First-principles data

We ran ωB97M-V//r²SCAN+rVV10 on the reaction Hf* + 2 In(CH3)3(g) → [2 In in Hf's place, with 2 CH3 adsorbed]* + Hf(CH3)4(g) at a top Hf atom (originally bonded to 6 O) on bare monoclinic HfO2(-111) (1.31 nm² cell) (remark: not checked against measurements) and found that its reaction energy of the conversion is 2.73 eV. When the reaction Zn* + GeCl4(g) → [1 Ge in Zn's place, with 2 Cl adsorbed]* + ZnCl2(g) at a top Zn atom (originally bonded to 3 O) on wurtzite-type ZnO(10-10), clean surface (1.34 nm^2 surface supercell) is calculated with HSE06-D3(BJ)//r²SCAN+rVV10 (remark: not checked against measurements), the reaction energy of the conversion is -1.88 eV.